[HSE06] monoclinic HfO2 [P21/c], Al-for-Hf substitution complexed with a N-for-O substitution (Al_{Hf}–N_{O}), charge +1, spin 1/2, on the O site with 3 Hf at a mean 2.08 Å, about C1 symmetry, nucleus: O with 3 Hf at 2.05 to 2.13 Å, 2.64 Å from the atom with the most spin (remark: this charge is never the stable one): Fermi contact hyperfine coupling a_iso of ¹⁷O = -13.2 MHz, A_dip(¹⁷O) (A∥ = A_iso + 2A_dip) = -3.10 MHz, site spin magnetisation (Voronoi-cell integration) = 0.019 electrons, l = 0 projected spin population in the atom's PAW sphere = 0.002 electrons, p-projected spin magnetization within the atom's PAW sphere = 0.013 electrons
[rev-vdW-DF2//r²SCAN+rVV10] otherwise H-covered Si(110), reaction SiHCl3(g) → SiHCl2* + Cl* (dissociative adsorption) at two bonded surface atoms (bare Si and bare Si), 1.25 nm² cell (remark: r2SCAN+rVV10 missed its lab check on barriers): energy barrier measured from the adsorbed state = 0.20 eV, transition-state energy relative to the separated reactants = -0.17 eV, reverse activation barrier Ea(rev) = 2.04 eV, overall barrier height, largest energy difference between any state and a later, higher one = 0.20 eV
[r²SCAN-D4//ωB97X-D3(BJ)] the gas-phase dissociative electron attachment e⁻ + SF3 → SF2⁻ + F (remark: not checked against measurements): 0 K thermochemical limit for the reaction = 1.17 eV
[LAK] A15 Mo3Al, structure optimized with r2SCAN: areal ballistic conductance for transport normal to the (001) plane = 0.581 ×10¹⁵ S/m², areal ballistic conductance for transport normal to the (110) plane = 0.507 ×10¹⁵ S/m², areal ballistic conductance for transport normal to the (111) plane = 0.519 ×10¹⁵ S/m²